Calculated properties

crystal & space group & functional & result \\
\hline
hexagonal CaLaNi$_{6}$Pt$_{2}$B$_{2}$ & No. 191 & r²SCAN & plasma energy ħω_p 3.69 eV; root-mean-square Fermi velocity 4.46 ×10⁵ m/s; figure of merit ρ$_{0λ}$ 17.0 ×10⁻¹⁶ Ω m²; smallest intraband plasma frequency 3.10 eV; largest principal value of ω$_{p}$ 4.65 eV; resistivity–mean free path product along the best axis 11.4 ×10⁻¹⁶ Ω m² \\
Sr3C3H2 & Cmcm & r2SCAN shifted to the HSE06 gap & real part of the refractive index for E ∥ a at 589 nm 2.38; refractive index for 589 nm light polarised parallel to the b-axis 2.25; refractive index at 589 nm for light polarized along c 3.69 \\
monoclinic NOBr & No. 14 & r2SCAN+rVV10 & energy above the convex hull 177 meV/atom; cohesive energy 2.99 eV per atom; theoretical density 3.04 g/cm3 \\
monoclinic C$_{12}$H$_{12}$CuN$_{2}$O$_{6}$ & No. 9 & r2SCAN+rVV10 & B/G 3.12; v$_{l}$ 5.02 km/s; transverse elastic wave velocity v$_{t}$ 2.38 km/s; average sound velocity 2.67 km/s; θ$_{Debye}$ 373 K; minimum phonon thermal conductivity 1.2 W m-1 K-1 \\
orthorhombic La$_{3}$Y$_{4}$In$_{4}$ & No. 71 & r²SCAN & DOS at the Fermi level 0.65 per eV per atom \\
(VO)2(SeO3)2·5H2O & C2/c & r2SCAN+U+rVV10 & formation enthalpy -1.34 eV per atom \\
orthorhombic Sr$_{2}$InAlO$_{5}$ & No. 36 & r²SCAN & hole effective mass along the a axis 4.3 mₑ; hole effective mass along the c axis 6.6 mₑ; hole effective mass along b 13 mₑ \\
KLiCdS2 & P3m1 & r2SCAN shifted to the HSE06 gap & long-wavelength index of refraction 2.05; optical dielectric constant 4.21; n at 589 nm 2.15; optical anisotropy Δn in the long-wavelength limit 0.024; Δn at 589 nm 0.016; direct absorption edge (α = 1 μm⁻¹) 2.75 eV \\
monoclinic Ca$_{2}$SnBi$_{6}$ & No. 12 & r2SCAN+rVV10 & N(E$_{F}$) with SOC 0.36 per eV per atom \\
Hf2WAl & P4/mmm & r²SCAN & unscreened free-electron (Drude) plasma energy 4.30 eV; minimum unscreened ħω_p over polarizations 3.45 eV; first (lowest) plasmon energy 19.32 eV; solar absorptivity of the opaque material 48 %; daylight transmittance of a 10 nm film 21 %; hyperbolic bandwidth 0.00 eV \\
CsBeUN3 & P21/m & r²SCAN & formation enthalpy -1.11 eV per atom \\
tetragonal La$_{2}$ScSb$_{2}$ & No. 127 & r2SCAN+rVV10 & La-site V$_{zz}$ -5.28 ×10²¹ V/m²; lanthanum electric field gradient (EFG) asymmetry parameter 0.48; modulus of the lanthanum nuclear quadrupole coupling e²Qq/h 26.3 MHz; highest NQR transition frequency for La 5.50 MHz; Sc-site V$_{zz}$ -0.08 ×10²¹ V/m²; scandium electric field gradient (EFG) asymmetry parameter 0.00 \\
LiLaP4O12 & C2/c & r²SCAN & formation enthalpy -2.68 eV per atom \\
monoclinic NbOCl$_{2}$ & No. 12 & r2SCAN+rVV10 shifted to the HSE06 gap & long-wavelength index of refraction 2.32; optical dielectric constant 5.36; n at 589 nm 2.47; optical anisotropy Δn in the long-wavelength limit 0.470; Δn at 589 nm 0.687; direct absorption edge (α = 1 μm⁻¹) 2.00 eV \\
Li4Ca2MgSi2N6 & C2/m & r²SCAN & VB1–VB2 splitting 0.18 eV \\
orthorhombic CuFeIrS$_{4}$ & No. 74 & r²SCAN & average atomic basin volume of copper from Bader analysis 13.8 Å3; average atomic basin volume of iron from Bader analysis 9.3 Å3; average atomic basin volume of iridium from Bader analysis 15.2 Å3; average atomic basin volume of sulfur from Bader analysis 19.3 Å3 \\
rhombohedral K$_{4}$Ce$_{3}$PmS$_{8}$ & No. 166 & r2SCAN+rVV10 & cell volume per atom 27.7 Å3/atom \\
tetragonal VPd$_{6}$Au & No. 123 & r²SCAN & Pd–Pd nearest-neighbor distance 2.70 Å; shortest V–Pd distance 2.70 Å; shortest Pd–Au distance 2.76 Å \\
orthorhombic K$_{2}$Zr$_{2}$O$_{5}$ & No. 52 & r²SCAN & C$_{44}$ 56.8 GPa; C$_{55}$ 35.3 GPa; C$_{66}$ 37.5 GPa \\
monoclinic V$_{2}$P$_{5}$O$_{16}$ & No. 13 & r2SCAN+U & Bader partial charge averaged over V sites 2.24 e; Bader partial charge averaged over P sites 3.90 e; Bader partial charge averaged over O sites -1.50 e \\
tetragonal WFeCo$_{2}$ & No. 123 & r²SCAN & modulus of elasticity in shear 122 GPa; Young's modulus E 318 GPa; Poisson's ratio ν 0.30; theoretical density 12.8 g/cm3; inverse volume compressibility 262 GPa; universal anisotropy index A^U 2.4 \\
NaCo₂AlF₈ & P2/m & r2SCAN+U shifted to the HSE06 gap & refractive index at 589 nm in a direction 15° from the a axis 1.44; n at 589 nm along the indicatrix axis 16° from the crystallographic c axis 1.45; refractive index for 589 nm light polarised parallel to the b-axis 1.48 \\
tetragonal Ni$_{3}$Cu & No. 123 & r²SCAN & reflectance at 450 nm 65 %; reflectance at 550 nm 65 %; reflectance at 633 nm 70 %; reflectance at 650 nm 70 % \\
orthorhombic ZrAt$_{2}$Cl & No. 63 & HSE06 & calculated energy band gap 0.00 eV \\
monoclinic La$_{6}$RuSe$_{5}$ & No. 12 & r2SCAN+rVV10 & Bader partial charge averaged over La sites 1.53 e; Bader partial charge averaged over Ru sites -2.05 e; Bader partial charge averaged over Se sites -1.42 e \\
triclinic GeTeSe & No. 1 & r2SCAN+rVV10 & B/G 1.65; v$_{l}$ 2.72 km/s; transverse elastic wave velocity v$_{t}$ 1.58 km/s; average sound velocity 1.75 km/s; θ$_{Debye}$ 167 K; minimum phonon thermal conductivity 0.34 W m-1 K-1 \\
Ca3MgRh8 & R3m & r²SCAN & DOS at the Fermi level 1.06 per eV per atom \\
cubic YRhCu$_{4}$ & No. 216 & r²SCAN & formation enthalpy -0.26 eV per atom \\
monoclinic Li$_{5}$CuSe$_{3}$ & No. 15 & r2SCAN shifted to the HSE06 gap & n(589 nm) for E ⊥ bc 2.25; refractive index for 589 nm light polarised parallel to the b-axis 2.28; refractive index at 589 nm for light polarized along c 2.33 \\
monoclinic Sn$_{4}$Se$_{3}$S$_{2}$ & No. 12 & r2SCAN+rVV10 & reflectance at 450 nm 51 %; reflectance at 550 nm 45 %; reflectance at 633 nm 39 %; reflectance at 650 nm 38 % \\
monoclinic NaMgTiCl$_{6}$ & No. 15 & HSE06 & largest sphere-integrated Ti moment magnitude 0.83 μB \\
ScHfGe4 & Amm2 & r²SCAN & cell volume per atom 18.1 Å3/atom \\